Computed values

Crystal, System, Theory, Remark, "Bond length r(H–Ge) at the defect centre (64-site cell, one-point Brillouin-zone sampling) [Å]"
zinc blende SiGe, "H-vacancy pair (H_{i}–V_{Si}), ordered alloy, q = +1, C3v", PBEsol at r2SCAN's lattice, the cell may be too small, 1.558